First-principles data

Calculations on monoclinic InGaAl₄Sb₄As₂ [Cm] with HSE06 yield an excess enthalpy over a mechanical mixture of Cm InGaAl₄Sb₆ and Cm InGaAl₄As₆ of 32.34 meV/atom.
With r²SCAN, we obtain for a K-for-Ti substitution in C54 titanium disilicide [Fddd] (dopant: K, 6.25%) an a of 4.806 Å, a b lattice parameter of 8.336 Å, a lattice parameter c of 8.655 Å, a mean distance between the dopant and its 10 nearest neighbours of 2.896 Å and a change in average atomic volume of 3.493 %.
With HSEsol+SOC, we obtain for orthorhombic Ta₄Ga₂N [Pbam] a computed electronic band gap of 0.00 eV.
Calculations on orthorhombic Pt₄In(001) [Imma] (6.9 Å slab) with r²SCAN yield a surface energy per unit area of 1.70 J/m^2.
Calculations on monoclinic BaSrSn₃O₈ [Cm] with HSE06 yield a computed electronic band gap of 3.85 eV.
With r²SCAN, we obtain for orthorhombic BaAuGa₂(001) [Cmcm] (7.2 Å slab) a work function of 2.96 eV.
Calculations on tetragonal In₅AsSb₄(100) [I-4] (15.2 Å slab) with GGA-PBEsol yield an ionisation energy of 4.44 eV.
With LDA, we obtain for a neutral Se vacancy (site 2 of 5) in ZrTi4Se10 [P-3m1] (45-atom cell, from the pure elements) (remark: doubtful: it includes the strain energy of another functional's geometry) a formation enthalpy of 2.02 eV.